1. SrAg2Zn (space group R-3m): LAK density of electronic states g(E) within roughly 0.2 eV on either side of the Fermi level 0.425 states/eV per atom, average Fermi velocity 8.234 10⁵ m/s
2. Ba2RuRhGe2 (space group P-4m2): hybrid DFT (HSE06) (remark: doubtful: it relaxed to a cell whose proportions differ from the given one's by over 8%) density of electronic states g(E) within roughly 0.2 eV on either side of the Fermi level 0.700 states/eV per atom, Hill-averaged shear modulus G_H 18.33 GPa, Young's modulus E in the Hill approximation 43.71 GPa, second-order elastic constant C11 116.5 GPa, second-order elastic constant C12 26.69 GPa, second-order elastic constant C13 8.01 GPa
3. AlAuOSe (space group Cmme): rMS-RPBEl density of electronic states g(E) within roughly 0.2 eV on either side of the Fermi level 0.140 states/eV per atom
4. LaAu2Pt3 (space group Cmmm): DFT (PBEsol) density of electronic states g(E) within roughly 0.2 eV on either side of the Fermi level 0.551 states/eV per atom, Hill-averaged shear modulus G_H 59.75 GPa, Young's modulus E in the Hill approximation 160.2 GPa, ħω_p (directional average) 4.537 eV, ρ_0λ averaged over transport directions 13.00 10⁻¹⁶ Ω m², VRH Poisson's ratio 0.341
5. MgLaCuZn (space group F-43m), on the lattice of MgScCuZn: DFT (r2SCAN) density of electronic states g(E) within roughly 0.2 eV on either side of the Fermi level 0.331 states/eV per atom, average Fermi velocity 5.241 10⁵ m/s, ħω_p (directional average) 3.937 eV, ρ_0λ averaged over transport directions 18.84 10⁻¹⁶ Ω m²
6. VMo2S5Se (space group P3m1), on the lattice of WMo2S5Se: rVV10 density of electronic states g(E) within roughly 0.2 eV on either side of the Fermi level 0.204 states/eV per atom, DOS spin polarization near E_F -59.63 %, highest spin moment of any atom 0.789 Bohr magnetons
7. α-aluminum, -2.4% uniaxial strain along [111]: hybrid DFT (HSE06) density of electronic states g(E) within roughly 0.2 eV on either side of the Fermi level 0.341 states/eV per atom, average Fermi velocity 16.59 10⁵ m/s, total energy per atom referenced to zero strain 3.357 meV atom⁻¹, uniaxial normal stress (compression negative) -2.668 GPa
8. IrAl7 (space group Cmmm): BEEF-vdW density of electronic states g(E) within roughly 0.2 eV on either side of the Fermi level 0.324 states/eV per atom
9. La3Zn2Ga (space group P4/mmm), +1.5% biaxial strain in the (100) plane: BLYP density of electronic states g(E) within roughly 0.2 eV on either side of the Fermi level 1.173 states/eV per atom, total energy per atom referenced to zero strain 2.603 meV atom⁻¹, mean biaxial stress (tension positive) 0.883 GPa
10. scandium digermanide (space group Cmcm): DFT (LDA) density of electronic states g(E) within roughly 0.2 eV on either side of the Fermi level 0.420 states/eV per atom
11. Si3Al5 (space group Cmmm), on the lattice of Ga3Al5: hybrid DFT (HSE06) (remark: doubtful: it relaxed to a cell whose proportions differ from the given one's by over 8%) density of electronic states g(E) within roughly 0.2 eV on either side of the Fermi level 0.390 states/eV per atom
12. TiAl2Si (space group I4/mmm), on the lattice of ZrAl2Si: DFT (r2SCAN) density of electronic states g(E) within roughly 0.2 eV on either side of the Fermi level 0.465 states/eV per atom, average Fermi velocity 4.110 10⁵ m/s, ħω_p (directional average) 3.788 eV, intraband plasma energy for polarisation parallel to the basal plane 3.597 eV, c-axis Drude plasma frequency 4.143 eV, ρ_0λ averaged over transport directions 15.21 10⁻¹⁶ Ω m²